Computed values

At the PBEsol ΔSCF on r2SCAN+rVV10 geometries level, a surface Hf atom (bonded to 6 O, and to F of the adsorbate; 1.2 Å below the adsorbate-free surface's top heavy atom) beside intact adsorbed SiF4 on hydroxylated m-HfO2(001) slab with 7.6 bridge-bonded OH per nm² of surface (coverage 0.95 per nm²) (remark: its lab check passed, but had no case like this; its calibration, in a metal, may not carry over; less sure for a transition metal in a compound) shows a Hf 4f7/2 core ionization energy (relative to the vacuum level of the surface with no adsorbate, calibrated using one experimental peak) of 21.35 eV.